Simulation summary

We ran LAK ΔSCF on r2SCAN geometries on a Ga atom (neighbours O at 1.86, 1.93, 1.94 and 2.10 Å; H at 1.74 Å; nearest metal Zn at 3.14 Å; 1.74 Å from the defect) at interstitial H (charge -1; as H on metal; nearest metals Ga at 1.7 Å, Zn at 1.8 Å, Zn at 2.1 Å, Zn at 3.3 Å and Ga at 3.7 Å) in a-InGaZnO4 at a low density of 5.53 g/cm³ (remark: not checked against measurements; a learned potential made the glass; usually not the lowest form at this charge; includes a lasting rearrangement of the glass; without the cell's charged background, about 0.2 eV higher per unit of positive charge) and found that its core-level Ga 2p binding-energy shift (relative to its element's mean in the defect-free film) is -0.15 eV.
When a vacancy of Ga next to interstitial H in beta-Ga2O3 (C2/m) (charge -2, on the Ga site with 4 O at 1.84 to 1.87 Å, the Ga site with 4 O at 1.84 to 1.87 Å and the Ga site with 4 O at 1.84 to 1.87 Å, atom: Ga with 6 O at 1.94 to 2.02 Å, part of the defect) is calculated with PBEsol ΔSCF on r2SCAN geometries (remark: such values missed their lab check, which had only other elements), the core-level Ga 2p binding-energy shift (relative to the mean over Ga's sites in the perfect crystal) is -0.75 eV.
When a vacancy of Ga in wurtzite GaN (P63mc) (charge -3, atom: Ga with 4 N at 1.85 to 1.99 Å, 3.1 Å from the defect) is calculated with PBEsol ΔSCF on r2SCAN geometries (remark: such values missed their lab check, which had only other elements), the core-level Ga 2p binding-energy shift (relative to the perfect crystal) is -1.39 eV.